First-principles data

rev-vdW-DF2//r²SCAN+rVV10 gives the reaction Ge-O-H* + Hf(NMe2)4 → Ge-O-Hf(NMe2)3* + HNMe2 (next cycle's ligand exchange; following O-H* + GeCl4 → O-GeCl3* + HCl and then O-GeCl3* + H2O → O-GeCl2(OH)* + HCl and then O-GeCl2(OH)* + H2O → O-GeCl(OH)2* + HCl and then O-GeCl(OH)2* + H2O → O-Ge(OH)3* + HCl; the grafted Ge is bonded to one O of the surface) on α-cristobalite SiO2(101) with 4.9 single Si-OH groups per nm² (lateral cell area of 1.63 nm²) (remark: r2SCAN+rVV10 missed its lab check on barriers; a barrierless path may exist; a lower path may exist; includes a rearrangement after desorption) an overall reaction barrier, maximum energy rise from any state to a subsequent state, including product desorption of 0.26 eV.